Calculated properties

Formula; Space group; System; Functional; Remark; Result
Sr3AsBr3; Pm-3m; neutral Br self-interstitial (Br_i), 28-atom cell, from the pure elements; r2SCAN+D4; doubtful: it includes the strain energy of another functional's geometry; defect formation energy -1.10 eV
Cu3FeY6; P-6; -; PBE; doubtful: it includes the strain energy of another functional's geometry; formation energy referenced to the P63/m phases of Y3Cu2 and Y3Fe2 -1.971 meV atom⁻¹